Simulation summary

- interstitial H in amorphous In-Sb oxide (In:Sb = 5:1), charge +1, as a hydroxyl whose O is bonded to In at 2.19 Å, In at 2.26 Å, In at 2.27 Å, with the next O 2.39 Å from H: DFT (r2SCAN) (remark: a learned potential made the glass; this method's wavenumbers just missed their lab check) harmonic O-H stretch wavenumber 3666 cm-1, O-H bond length 0.971 Å, Bader charge of H 0.57 e
- interstitial hydrogen in amorphous indium gallium zinc oxide (In:Ga:Zn = 5:1:6), charge +1, as a hydroxyl whose O is bonded to In at 2.23 Å, In at 2.30 Å, In at 2.48 Å, with the next O 2.02 Å from H: DFT (r2SCAN) (remark: a learned potential made the glass; this method's wavenumbers just missed their lab check) harmonic O-H stretch wavenumber 3585 cm-1, O-H bond length 0.974 Å, Bader charge of H 0.58 e
- interstitial hydrogen in amorphous indium gallium magnesium oxide (In:Ga:Mg = 1:1:1), charge -1, as a hydroxyl whose O is bonded to Mg at 1.96 Å, In at 2.08 Å, with the next O 1.78 Å from H: DFT (r2SCAN) (remark: a learned potential made the glass; this method's wavenumbers just missed their lab check) harmonic O-H stretch wavenumber 3288 cm-1, O-H bond length 0.986 Å, Bader charge of H 0.59 e
- a-In-Ti-O (In:Ti = 5:1) containing an H_i defect, charge -1, as a hydroxyl whose O is bonded to In at 2.26 Å, In at 2.34 Å, In at 2.37 Å, with the next O 2.26 Å from H: DFT (r2SCAN) (remark: a learned potential made the glass; this method's wavenumbers just missed their lab check) harmonic O-H stretch wavenumber 3694 cm-1, O-H bond length 0.968 Å, Bader charge of H 0.52 e